Calculated properties

freestanding (0001)-oriented film of wurtzite GaN (P63mc, 7 cation layers thick), 2×2 cell, 3 pairs of OH⁻ (+ face) and H⁺ (− face), 1 Ga → Sc per 35 Å² cell, dopants in the outermost cation plane at the − face; one-shot HSE06 on r2SCAN+rVV10 orbitals and geometries (remark: not checked against measurements); solution energy (taking up rock-salt ScN and giving off wurtzite GaN): 1.218 eV per Sc
a free-standing (0001) film of 6 cation layers cut from hexagonal (P-3m1) La2O3, indexed on a 3.9 × 3.9 × 6.1 Å cell, 2×2 cell, bare, doped with 1 Sc for La per 53 Å² cell, dopants in the outermost cation layer; r2SCAN+rVV10 (remark: not checked against measurements; includes a lasting rearrangement of the host); solution energy (taking up bixbyite Sc2O3 and giving off hexagonal La2O3): 1.353 eV per Sc; change on doping in the vacuum-level step (face near the dopants minus far face): -1.62 eV